Zn$_2$Cd$_3$S$_2$Te$_3$ (space group Imm2), (1 0 0) slab, 8.6 Å film / HISS / CBM depth below vacuum: 3.58 eV
HfCu$_2$Rb$_2$Te$_4$ (space group C2/m), As replacing Te (3-fold site), 4.17% As / r²SCAN / density of states N(E) averaged over approximately E$_F$ ± 0.4 eV: 0.141 states/eV per atom